DFT results

| Crystal | Space group | Functional | Hole mass (harmonic mean over directions) [m_e] | Shear modulus (Hill average) [GPa] | Young's modulus (Hill average) [GPa] | Elastic constant C11 [GPa] | Elastic constant C12 [GPa] |
|---|---|---|---|---|---|---|---|
| B$_2$NP | P3m1 | DFT (PBE) | 0.325 | 183.1 | 423.8 | 436.1 | 87.43 |